Calculated properties

RaOsF6 (R-3m); r2SCAN; calculated minimum direct band gap 0.71 eV; calculated fundamental gap including spin–orbit effects 0.43 eV
Li2PaTi2S6 (No. 12); HSE06; calculated minimum direct band gap 0.42 eV
C12H8CoN10 (C2/m); r2SCAN+rVV10; calculated minimum direct band gap 1.40 eV
Ba2CuMo2F14 (No. 15); HSE06; calculated minimum direct band gap 2.56 eV
TlAgHgF6 (No. 102); HSE06; calculated minimum direct band gap 1.28 eV; calculated fundamental gap including spin–orbit effects 1.14 eV; calculated min. direct gap (incl. SOC) 1.22 eV
Na2CrZr2Se6 (No. 12); HSE06; calculated minimum direct band gap 0.87 eV
Fr2AgAs (Cmcm); r2SCAN+rVV10; calculated minimum direct band gap 1.01 eV; calculated fundamental gap including spin–orbit effects 1.03 eV; calculated min. direct gap (incl. SOC) 1.03 eV
MgCdPo2 (No. 160); r2SCAN+rVV10; calculated minimum direct band gap 0.64 eV; calculated fundamental gap including spin–orbit effects 0.00 eV
K2TlWBr8 (No. 2); HSE06; calculated minimum direct band gap 0.78 eV
Li2CaNpBr8 (No. 2); HSE06; calculated minimum direct band gap 2.90 eV
Hg4OF6 (No. 186); HSE06; calculated minimum direct band gap 1.79 eV; calculated fundamental gap including spin–orbit effects 1.65 eV; calculated min. direct gap (incl. SOC) 1.65 eV
clinopyroxene CaZnGe2O6; HSE06; calculated minimum direct band gap 4.65 eV; calculated fundamental gap including spin–orbit effects 4.50 eV